Simulation summary

compound & space group & system & experiment & method & remark & ΔE$_f$ [eV atom⁻¹] \\
\hline
trigonal K$_2$PbHfO$_4$ & P-3m1 & - & - & r²SCAN & - & -1.66 \\
monoclinic ZrTiNi$_2$ & Pm & - & - & PET-OMat-S (machine-learned potential) & doubtful & -0.40 \\
trigonal InGa$_2$Sb$_3$ & P3m1 & - & - & PET-OMAD-S (machine-learned potential) & - & -0.09 \\
hexagonal GaP & P6$_3$/mmc & - & GaP (F-43m): formation enthalpy -103.8 kJ/mol, or -0.5379 eV/atom (from red phosphorus) & MS2 & - & 0.04 \\
trigonal RhNi$_2$Ag & P3m1 & - & - & PW91 & - & 0.19 \\
PdCoNi6 & P4/mmm & - & - & SevenNet-l3i5 (machine-learned potential) & - & 0.03 \\
Ta4SSe7 & P3m1 & - & - & r²SCAN & doubtful: it includes the strain energy of another functional's geometry & -0.95 \\
ZrSi3O8 & P3m1 & - & - & PBEsol & - & -2.91 \\
TaW2Ti & Pmmm & - & - & PET-MAD-S 1.6 (machine-learned potential) & - & -0.07 \\
orthorhombic Nb$_3$TiO$_8$ & Cmmm & - & - & LDA & doubtful: it includes the strain energy of another functional's geometry & -3.11 \\
tetragonal MnFeNi$_6$ & P4/mmm & - & - & PET-OMat-S (machine-learned potential) & - & -0.11 \\
monoclinic In$_3$GaPAs$_3$ & Pm & - & - & PBE & - & -0.25 \\
trigonal Bi$_2$ScLuO$_6$ & P3m1 & - & - & PBE & - & -2.22 \\
rutile GeO$_2$ & - & relaxed from the rutile structure & formation enthalpy -580 kJ/mol (α, tetragonal) & LDA & - & -2.04 \\
thortveitite-type Mn$_2$P$_2$O$_7$ & - & - & - & PBE+U & - & -2.59 \\
trigonal Sn$_4$GeS$_2$Se$_8$ & P3m1 & - & - & r²SCAN & doubtful: it includes the strain energy of another functional's geometry & -0.36 \\
monoclinic ZrTiSiGe & Pm & - & - & MACE-MPA-0 (machine-learned potential) & - & -0.74 \\
orthorhombic Co$_2$NiRuSi$_8$ & Pmm2 & - & - & r²SCAN & - & -0.38 \\
hexagonal Y$_2$CoBiAs & P6$_3$/mmc & - & - & PBE & - & -0.75 \\
Pd2BiSb & P-6m2 & - & - & vdW-DF-cx & - & -0.35 \\
Y2Ga5N7 & R-3m & - & - & PET-MAD-S 1.6 (machine-learned potential) & - & -0.61 \\
cubic Ba$_4$Sb$_3$ & I-43d & - & - & MACE-MPA-0 (machine-learned potential) & - & -1.04 \\
rhombohedral TiMg & R-3m & - & - & r²SCAN & - & 0.21 \\
orthorhombic ScTa$_2$V & Pmm2 & - & - & PET-OMat-S (machine-learned potential) & - & 0.25 \\